{"formula": "amorphous SiO₂ with 4.1 OH groups/nm²", "case": "Sb atom (in C2H6NSb; bonded to N, and to 2 O of the surface) of the adsorbed product of the step O-H* + O-Sb(NMe2)2* → (O)2Sb(NMe2)* + HNMe2 (earlier: Sb(NMe2)3 binds at O-H and loses NMe2 as HNMe2), surface coverage 0.69 nm⁻²", "xc": "HSE06 ΔSCF on r2SCAN+rVV10 geometries", "remark": "not checked against measurements; one small patch, and a learned potential made the glass; the surface is metastable, as it has a lower form; the product may have lower forms; less sure, as electrons probably drifted into a level that the hole pulls down", "core-level Sb 3d5/2 binding-energy shift (relative to Sb bonded to 3 N in gaseous Sb(NMe2)3) [eV]": 1.31}